Calculated properties

- Sr8Bi5Sb (space group I-4, No. 82): r²SCAN+rVV10 plasma frequency ωp 1.72 eV, rms Fermi velocity ⟨v_F²⟩^(1/2) 2.21 ×10⁵ m/s, product of electrical resistivity ρ and carrier mean free path λ 41.6 ×10⁻¹⁶ Ω m², minimum plasma frequency 1.70 eV, maximum plasma frequency 1.73 eV, ρλ along the most favorable axis 40.9 ×10⁻¹⁶ Ω m²
- La2Pd3As (space group Fmmm): r2SCAN meta-GGA plasma frequency ωp 2.03 eV, rms Fermi velocity ⟨v_F²⟩^(1/2) 3.39 ×10⁵ m/s, product of electrical resistivity ρ and carrier mean free path λ 44.8 ×10⁻¹⁶ Ω m², minimum plasma frequency 1.17 eV, maximum plasma frequency 2.60 eV, ρλ along the most favorable axis 30.0 ×10⁻¹⁶ Ω m²